Calculated properties

Formula & Space group & Functional & Result \\
\hline
Cu2LaSi & P63/mmc, No. 194 & r2SCAN & modulus of the copper nuclear quadrupole coupling e²Qq/h 23.3 MHz; highest-frequency Cu NQR line 11.7 MHz \\
CuMnCr4S8 & F-43m & r2SCAN & Cu 3d PDOS at E_F (states/eV/Cu atom) 0.54; Mn 3d PDOS at E_F (states/eV/Mn atom) 0.23; Cr 3d PDOS at E_F (states/eV/Cr atom) 0.27; S 3p PDOS at E_F (states/eV/S atom) 0.34 \\
WTl4F7 & C2/m, No. 12 & r2SCAN+U & m_h* (∥ a) 17 m_e \\
Ta6ScC3S6 & C2/m, No. 12 & r2SCAN & average Bader volume of Sc 10.3 Å3; average Bader volume of Ta 11.7 Å3; average Bader volume of C 11.8 Å3; average Bader volume of S 23.3 Å3 \\
ordered YIn2.5Ga0.5 & Pbam, No. 55 & r2SCAN & ε_2^inter(0.5 eV) 66; ε_2^inter(0.75 eV) 27; ε_2^inter(1 eV) 37; ε_2^inter(1.25 eV) 41; ε_2^inter(1.5 eV) 38; ε_2^inter(2 eV) 28 \\
CuTiGeAs & P4/nmm, No. 129 & r2SCAN & 4p-projected electron count per Ge site in the occupied bands 2.8; 4s-projected electron count per As site in the occupied bands 1.6; mean energy of the filled arsenic 4s states measured from the Fermi level -12.11 eV; 4p-projected electron count per As site in the occupied bands 4.0; mean energy of the filled arsenic 4p states measured from the Fermi level -4.31 eV \\
PtMg3Sc4 & P4/mmm, No. 123 & r2SCAN & ρλ product along the least favorable axis 19.5 ×10⁻¹⁶ Ω m² \\
PtIr3Sc2Si4 & P-4m2, No. 115 & r2SCAN & volume 16 Å³/atom \\
YMgO(BO3) & Pnma & r2SCAN with spin–orbit coupling & r2SCAN gap with SOC 5.03 eV \\
Fr2GeF6 & P-3m1, No. 164 & r2SCAN & basal-plane hole effective mass 19 m_e; hole effective mass along c 32 m_e \\
Ga2EuSi2O8 & P-3, No. 147 & r2SCAN & formation energy from the elements -2.7 eV atom⁻¹ \\
ordered Sc3Ga0.5Al0.5 & P4/mmm, No. 123 & r2SCAN & ħω_p 2.78 eV; square root of the mean-square Fermi velocity 3.04 ×10⁵ m/s; λ × ρ_0 21.2 ×10⁻¹⁶ Ω m²; transport spin polarisation 22 % \\